When Pd at the coincidence interface of Mo(110) with β-Si3N4(0001) (most stable site, one solute atom per 1.05 nm², matched at 15:2 surface cells, rotated by 19.5°, Si3N4 strained by 3.6% and 1.5%) is calculated with DFT-r2SCAN (remark: an idealized interface, with no sites tried inside the Si3N4), the nearest Si neighbour distance from the Pd solute is 2.32 Å, the nearest Mo neighbour distance from the Pd solute is 2.62 Å, the nearest N neighbour distance from the Pd solute is 3.16 Å, the QTAIM charge of the Pd solute is -1.12 e and the Pd solute Voronoi volume is 15.8 Å^3.